TiPbS$_2$Se$_2$ in P3m1, No. 156, vanadium on the Pb site, site fraction 1/4
functional: rev-vdW-DF2
N(E) within ~0.4 eV of E$_F$: 0.476 states/eV per atom